crystal	system	theory	remark	result
vacuum-separated Hf0.5Zr0.5O2 (100) slab containing 2 cation planes and constructed from the non-centrosymmetric orthorhombic structure (space group Pca2_1)	polar axis c, Hf and Zr in alternate planes, with 2 × (O replaced by 2 F) on each face per 26 Å² cell	LDA on r2SCAN+rVV10 geometries	not checked against measurements; rough, as the bare film leaves this phase	oxygen-to-fluorine substitution energy of the bare film per O replaced by 2 F (reactant HF, byproduct H2O, negative if favorable) -2.205 eV
vacuum-separated HfO2 (011) slab containing 8 cation planes and constructed from the non-centrosymmetric orthorhombic structure (space group Pca2_1)	polar axis c, with 2 × (F⁻ added on the positive face and O replaced by F on the negative face) per 37 Å² cell	r2SCAN+rVV10	not checked against measurements; includes the effect of the field from its faces' net charge; it may have no barrier to the lower form; rough, as the bare film leaves this phase; only metastable	ΔE per added surface charge pair vs. the bare slab (HF consumed, H2O released, ΔE < 0 is favorable) -1.944 eV
vacuum-separated ZrO2 (001) slab containing 6 cation planes and constructed from the non-centrosymmetric orthorhombic structure (space group Pca2_1)	polar axis c, 1×2 cell, with 1 × (O²⁻ added on the positive face and O²⁻ taken off on the negative face) per 53 Å² cell	r2SCAN on r2SCAN+rVV10 geometries	not checked against measurements; rough, as the bare film leaves this phase	reaction energy per pair of charges placed on the surfaces, relative to the clean slab (negative if favourable) 1.860 eV